| crystal | symmetry | system | method | remark | ΔEf [eV] |
|---|---|---|---|---|---|
| tetragonal LaMg4Ca3 | P4/mmm, #123 | neutral La_Ca center (site 1 of 2), 32-atom supercell, referenced to the pure elements | DFT (r2SCAN) | - | -0.09 |
| tetragonal Pd5Se8 | I-4m2, #119 | neutral V_Se center (3-fold site), 26-atom supercell, Pd-rich conditions | DFT (LDA) | doubtful: it includes the strain energy of another functional's geometry | 0.92 |
| orthorhombic Al3ZnAg4La2 | C222, #21 | neutral V_Al center (5-fold site), 30-atom supercell, referenced to the pure elements | hybrid DFT (HSE06) | doubtful: it includes the strain energy of another functional's geometry | 1.10 |
| Mg2Ti3AlS8 | R-3m | neutral S vacancy (next to 1 Al, 1 Mg and 2 Ti), 28-atom cell, from the pure elements | MACE-MPA-0 (machine-learned potential) | - | 3.47 |
| monoclinic Zr5YN6 | C2/m, #12 | neutral V_Zr center (site 2 of 3), 36-atom supercell, referenced to the pure elements | DFT (PBEsol) | - | 3.59 |
| monoclinic ZrMnNa2Se4 | P2/m, #10 | neutral V_Na center (site 1 of 2), 32-atom supercell, referenced to the pure elements | PET-OMat-S (machine-learned potential) | not the ground state | 1.58 |
| rhombohedral ScAsO3 | R3m, #160 | neutral Ne_i center, 35-atom supercell, referenced to the pure elements | rSCAN | doubtful: it includes the strain energy of another functional's geometry | 0.72 |
| tetragonal AuPd3Ca2As4 | P-4m2, #115 | neutral V_As center (site 3 of 3), 40-atom supercell, referenced to the pure elements | DFT (PBEsol) | doubtful: it relaxed to a cell whose proportions differ from the given one's by over 8% | 2.10 |
| SnPt2S2Se4 | C2/m | neutral Pt-on-Se antisite (next to 3 Pt), 27-atom cell, from the pure elements | vdW-DF-cx | doubtful: it includes the strain energy of another functional's geometry | 1.82 |
| ordered Zr0.25Ti0.75Se2 | - | neutral V_Se center (next to 2 Ti and 1 Zr) in a sheet, 36-atom supercell, referenced to the pure elements | DFT (r2SCAN) | - | 1.80 |
| Sc2TiVO6 | R3 | neutral Sc vacancy (site 2 of 2), 40-atom cell, from the pure elements | DFT (LDA) | not the ground state; doubtful: it includes the strain energy of another functional's geometry | 4.87 |
| tetragonal InY2LaO | P4/mmm, #123 | neutral La_In center, 30-atom supercell, referenced to the pure elements | DFT (PBEsol) | - | 2.47 |
| tetragonal GaZn2Ir2 | P4/mbm, #127 | neutral V_Zn center, 30-atom supercell, referenced to the pure elements | MACE-MPA-0 (machine-learned potential) | - | 1.74 |
| tetragonal SnRh2Ti | I4/mmm, #139 | neutral V_Sn center, 32-atom supercell, referenced to the pure elements | hybrid DFT (HSE06) | doubtful: it includes the strain energy of another functional's geometry | 3.14 |
| monoclinic InAu4 | C2/m, #12 | neutral Kr_i center, 30-atom supercell, In-rich conditions | mBEEF | doubtful: it includes the strain energy of another functional's geometry | 4.80 |
| orthorhombic PdRa2O3 | Immm, #71 | neutral V_O center (next to 1 Pd), 30-atom supercell, referenced to the pure elements | DFT (r2SCAN) | - | 3.58 |
| tetragonal AlInLi2Se4 | I-42m, #121 | neutral V_In center, 40-atom supercell, referenced to the pure elements | hybrid DFT (HSE06) | doubtful: it includes the strain energy of another functional's geometry | 4.80 |
| BaPbI | - | neutral I vacancy in a sheet, 24-atom cell, from the pure elements | MACE-MPA-0 (machine-learned potential) | - | 2.60 |
| monoclinic Sc4PSe2S | P2/m, #10 | neutral S_i center, 32-atom supercell, referenced to the pure elements | rMS-RPBEl | doubtful: it includes the strain energy of another functional's geometry | 2.62 |
| tetragonal Pt9NbZr2 | P4/mmm, #123 | neutral Nb_Pt center (site 4 of 4), 24-atom supercell, referenced to the pure elements | r²SCAN+rVV10 | - | 0.25 |
| tetragonal Ag2La4O | I4/mmm, #139 | neutral La_Ag center, 35-atom supercell, referenced to the pure elements | PET-MAD-S 1.6 (machine-learned potential) | - | 1.32 |
| monoclinic HgCdSSe | Cm, #8 | neutral V_S center (site 4 of 4), 32-atom supercell, referenced to the pure elements | r²SCAN+SOC | doubtful: it includes the strain energy of another functional's geometry | 1.99 |
| rhombohedral Au3Sc4Ge | R-3m, #166 | neutral V_Au center (next to 6 Au and 8 Sc), 32-atom supercell, referenced to the pure elements | r²SCAN+SOC | doubtful: it includes the strain energy of another functional's geometry | 2.09 |
| hexagonal LaBaTe2 | P63/mmc, #194 | neutral La_i center, 32-atom supercell, referenced to the pure elements | hybrid DFT (HSE06) | doubtful: it includes the strain energy of another functional's geometry | 3.17 |